Calculated properties

Formula & Space group & Case & Method & Remark & Specific surface energy [J m-2] \\
\hline
copper(I) nitrate & No. 167 & (10$\bar{1}$4) slab & r2SCAN & - & 0.22 \\
monoclinic strontium iron tungstate & - & (112) slab & r2SCAN & - & 1.11 \\
Cd$_{3}$MgTe$_{4}$ & No. 215 & (331) slab & r²SCAN+rVV10 & - & 0.48 \\
lutetium molybdate & No. 15 & (010) slab & r2SCAN & - & 0.45 \\
Ni$_{13}$Ru$_{2}$Y$_{3}$ & No. 65 & (130) slab & r2SCAN & - & 2.19 \\
Ga4BiAs3 & P-43m & (331) surface & r²SCAN+rVV10 & - & 0.81 \\
Au$_{3}$Cs$_{2}$Cu$_{3}$S$_{4}$ & No. 164 & (01$\bar{1}$1) slab & r²SCAN+rVV10 & may be polar & 0.54 \\
Th4Ge3Bi & Cmcm & (010) surface & r²SCAN+rVV10 & - & 0.55 \\
Mg$_{38}$S$_{6}$Se$_{31}$Te & No. 174 & (10$\bar{1}$0) slab & r2SCAN & - & 0.63 \\
Na13Ta3W2Se20 & Cc & (11-4) surface & r²SCAN+rVV10 & - & 0.28 \\
B$_{8}$Ca$_{23}$O$_{24}$PtSb$_{8}$ & No. 187 & (10$\bar{1}$1) slab & r2SCAN & perhaps lowered by a distortion & 0.90 \\
Li$_{2}$Mo$_{2}$O$_{10}$U & No. 2 & (10$\bar{1}$) slab & r2SCAN & - & 0.30 \\
silver tantalate & No. 15 & (11$\bar{1}$) slab & r2SCAN & perhaps lowered by a distortion & 0.72 \\
Ga$_{3}$Mo$_{3}$O$_{11}$Tl & No. 186 & (11$\bar{2}$0) slab & r2SCAN & - & 1.55 \\
Ba$_{2}$F$_{18}$Na$_{3}$Th$_{3}$ & No. 8 & (010) slab & r²SCAN+rVV10 & - & 0.90 \\
Bi$_{14}$Rh$_{3}$ & No. 70 & (111) slab & r²SCAN+rVV10 & - & 0.44 \\
Ag$_{2}$Al$_{3}$Au$_{7}$O$_{6}$ & No. 12 & (131) slab & r2SCAN & - & 0.94 \\
As$_{3}$BiGa$_{5}$Ge & No. 8 & (010) slab & r2SCAN & - & 0.62 \\
F$_{2}$Mg$_{3}$O$_{10}$Si$_{4}$ & No. 9 & (021) slab & r²SCAN+rVV10 & may be polar & 2.08 \\
A15 niobium-germanium & - & (210) slab & r²SCAN+rVV10 & - & 2.39 \\
In$_{2}$La$_{4}$Se$_{7}$ & No. 11 & (001) slab & r²SCAN+rVV10 & - & 0.12 \\
K3Cr2V2F13 & I4/mmm & (101) surface & r2SCAN & - & 0.37 \\
Cu$_{3}$Mg$_{2}$O$_{6}$Sb & No. 12 & (010) slab & r2SCAN & - & 0.94 \\
Ca$_{3}$O$_{16}$Sc$_{8}$Th & No. 4 & (011) slab & r2SCAN & - & 1.27 \\
Al$_{2}$GeMnN$_{4}$ & No. 31 & (110) slab & r2SCAN & - & 1.93 \\
AgCsHfTe$_{3}$ & No. 63 & (130) slab & r²SCAN+rVV10 & - & 0.36 \\
Br$_{2}$SSi & No. 15 & (110) slab & r2SCAN & - & 0.03 \\
Ga$_{3}$Zr & No. 139 & (213) slab & r2SCAN & - & 1.40 \\
Cu$_{2}$HgO$_{4}$ & No. 88 & (211) slab & r²SCAN+U+rVV10 & - & 1.29 \\
O$_{6}$PdS$_{2}$Sr & No. 2 & (01$\bar{1}$) slab & r²SCAN+rVV10 & - & 0.40 \\
N$_{3}$Nb$_{2}$Ta & No. 187 & (20$\bar{2}$1) slab & r2SCAN & - & 2.96 \\
Bi$_{2}$Pd$_{2}$Sr & No. 139 & (103) slab & PBEsol & - & 0.40 \\